Simulation summary

At the r²SCAN molecular dynamics level, the recoil ejection of TiO from the surface of initially bare TiN(100), then modified (N replaced by 2 O: 2.8 per nm²) (kick along the outward normal to the group TiO as a whole, which has 3 Ti-N and 2 Ti-O bonds to the surface and whose Ti lies 1.64 Å below the highest atom, 0.71 nm² cell at 0 K, one trajectory after a recoil of 6.981 eV) shows an atomic-sphere magnetic moment of the TiO group at t = 13.03 fs of 0.00 μB, an atomic-sphere magnetic moment of the TiO group at t = 24.05 fs of 0.60 μB, an atomic-sphere magnetic moment of the TiO group at t = 40.03 fs of 0.81 μB, an atomic-sphere magnetic moment of the TiO group at t = 59.68 fs of 0.97 μB, an atomic-sphere magnetic moment of the TiO group at t = 84.94 fs of 1.07 μB and an atomic-sphere magnetic moment of the TiO group at t = 115.82 fs of 1.10 μB.